Crystal; System; Theory; Remark; Iridium 4f7/2 electron binding energy below the Fermi level after calibration against a single experimental peak [eV]; ΔBE(Ir 4f7/2) vs. the substrate peak [eV]
Ir(111) slab with a p(2×2) array of O adatoms in threefold fcc positions (¼ monolayer); "surface Ir atom (bonded to 9 Ir, and to Al of the adsorbate; 1.3 Å below the adsorbate-free surface's top heavy atom) beside reacted AlMe2Cl (split into CH3AlCl (on Ir and O) and CH3 (on O)), coverage 0.98 per nm²"; PBEsol ΔSCF on r2SCAN+rVV10 geometries; "its lab check passed, but had no case like this; other products may be lower"; 60.43; -0.38